Computed values

At the r2SCAN+rVV10 level, a ScSbS₃(001) slab (space group P2₁/m) (top layer 2 S, then Sb) shows a specific surface energy of 0.14 J/m^2.

At the r2SCAN+rVV10 level, TaCoS₄ (space group Pmn2₁) shows a spin-orbit-corrected cohesive energy E_coh of 5.03 eV per atom.